Simulation summary

With DFT (PBEsol), we obtain for Sc2InAl2N5 (space group Immm) (at 1.5 GPa) a longest distance from N to its first shell of neighbours of 2.269 Å and a change in volume of -0.679 %.